First-principles data

compound, system, theory, remark, stable charge state q at EF = EV (amorphous Al2O3) [e], thermodynamically stable charge state for EF at the a-Al2O3 CBM [e]
oxygen-vacancy–hydrogen complex near the interface of an amorphous Al2O3 film on amorphous SiO2, 2.1 Å into the amorphous Al2O3 from interface 1, HISS, one site in one model; shallow levels aren't counted; the passivant doesn't stay bonded at the defect; the defect moves or rebonds away from this site; includes a wider rearrangement of the stack; its depth differs with its charge, 3, -1